First-principles data

TaTe4 in P4/ncc, interstitial N
functional: r2SCAN+rVV10
binding energy of one added N atom: -1.14 eV
volume that one added N atom takes up: 3.6 Å³
change of the cell's net moment with one N atom added: 0.00 μB

hexagonal Cu₃Si in P6₃/mmc, N at an interstitial site
functional: DFT (r2SCAN)
binding energy of one added N atom: -1.84 eV
volume that one added N atom takes up: 11.9 Å³
change of the cell's net moment with one N atom added: 0.00 μB

monoclinic V₂Ti₂C₃ in C2/m, N at an interstitial site
functional: DFT (r2SCAN)
binding energy of one added N atom: 2.06 eV
volume that one added N atom takes up: -1.0 Å³
change of the cell's net moment with one N atom added: 0.00 μB

trigonal AlCo₂Si₂ in P3̄m1, N at an interstitial site
functional: DFT (LDA)
binding energy of one added N atom: -0.49 eV
volume that one added N atom takes up: 7.8 Å³
change of the cell's net moment with one N atom added: 0.00 μB

hexagonal MoZnN₂ in P6₃mc, N self-interstitial
functional: DFT (r2SCAN)
binding energy of one added N atom: -2.44 eV
volume that one added N atom takes up: 9.9 Å³
change of the cell's net moment with one N atom added: 0.00 μB

W2N3 in Cm, interstitial N
functional: DFT (r2SCAN)
binding energy of one added N atom: -4.07 eV
volume that one added N atom takes up: 9.5 Å³
change of the cell's net moment with one N atom added: 0.58 μB

Co13Pt3 in P-6m2, interstitial N
functional: DFT (r2SCAN)
binding energy of one added N atom: -0.52 eV
volume that one added N atom takes up: 6.0 Å³
change of the cell's net moment with one N atom added: -0.15 μB

monoclinic RhTa₅ in C2/m, N at an interstitial site
functional: DFT (r2SCAN)
binding energy of one added N atom: 2.11 eV
volume that one added N atom takes up: 7.3 Å³
change of the cell's net moment with one N atom added: 0.00 μB

orthorhombic Hf₅Ge₄ in Pnma, N at an interstitial site
functional: revTPSS
binding energy of one added N atom: 0.33 eV
volume that one added N atom takes up: 8.0 Å³
change of the cell's net moment with one N atom added: 0.00 μB

Ca2CuGa3 in Cm, interstitial N
functional: DFT (r2SCAN)
binding energy of one added N atom: 0.43 eV
volume that one added N atom takes up: 9.2 Å³
change of the cell's net moment with one N atom added: 0.00 μB

Ti4GeSi3 in P21/m, interstitial N
functional: DFT (r2SCAN)
binding energy of one added N atom: -0.41 eV
volume that one added N atom takes up: 5.9 Å³
change of the cell's net moment with one N atom added: 0.00 μB

Ni5Si2 in Cccm, interstitial N
functional: DFT (r2SCAN)
binding energy of one added N atom: -1.37 eV
volume that one added N atom takes up: 7.8 Å³
change of the cell's net moment with one N atom added: 0.00 μB